Simulation summary

Ba15Ni2P2 (Immm) by r2SCAN -> largest local moment 0.48 Bohr magnetons, saturation magnetisation μ_0M_s 0.01 T, abs(P(EF)) 18 %, energy by which FM order is favored over the best competing order 16 meV per magnetic atom
Mo6Co16Si7 (Fm-3m) by r2SCAN (remark: the magnetic order is undecided) -> largest local moment 1.11 Bohr magnetons, saturation magnetisation μ_0M_s 0.59 T, abs(P(EF)) 1 %
LaFe2Rh2 (I4/mmm) by PBE -> largest local moment 2.87 Bohr magnetons, saturation magnetisation μ_0M_s 0.00 T, abs(P(EF)) 0.0 %, energy by which FM order is favored over the best competing order -15 meV per magnetic atom
BaSrMn3As4 (Imm2) by r2SCAN -> largest local moment 3.91 Bohr magnetons, saturation magnetisation μ_0M_s 0.00 T, energy by which FM order is favored over the best competing order -446 meV per magnetic atom
Li3Ni2Fe3O8 (Immm) by r2SCAN+U -> largest local moment 3.92 Bohr magnetons, saturation magnetisation μ_0M_s 0.00 T, energy by which FM order is favored over the best competing order -158 meV per magnetic atom
RbKFe2O4 (F-43m) by r2SCAN -> largest local moment 3.42 Bohr magnetons, saturation magnetisation μ_0M_s 0.00 T, energy by which FM order is favored over the best competing order -590 meV per magnetic atom
VOBr2 (Immm) by r2SCAN+rVV10 -> largest local moment 0.80 Bohr magnetons, saturation magnetisation μ_0M_s 0.00 T, energy by which FM order is favored over the best competing order -1 meV per magnetic atom
LaMoO3 (Pnma) by r2SCAN+U+rVV10 -> largest local moment 1.65 Bohr magnetons, saturation magnetisation μ_0M_s 0.00 T, energy by which FM order is favored over the best competing order -96 meV per magnetic atom
Rb2MnPdF6 (P4/mmm) by r2SCAN+U -> largest local moment 4.17 Bohr magnetons, saturation magnetisation μ_0M_s 0.00 T, energy by which FM order is favored over the best competing order -139 meV per magnetic atom
NaV2F5 (Imm2) by r2SCAN+U -> largest local moment 2.24 Bohr magnetons, saturation magnetisation μ_0M_s 0.54 T, energy by which FM order is favored over the best competing order 2 meV per magnetic atom
NiFeOF3 (Pmn21) by r2SCAN+U -> largest local moment 3.86 Bohr magnetons, saturation magnetisation μ_0M_s 0.00 T, energy by which FM order is favored over the best competing order -113 meV per magnetic atom
NiV2S4 (C2/m) by r2SCAN -> largest local moment 1.57 Bohr magnetons, saturation magnetisation μ_0M_s 0.21 T, abs(P(EF)) 100 %